First-principles data

Crystal; Space group; System; Method; Work function φ [eV]
VCo2NiSi2; P21/m; (010) surface, 5.3 Å film; DFT (PBEsol); 4.88
MnFeP2S6; C2; two-dimensional crystal, layer count 2; rev-vdW-DF2; 5.32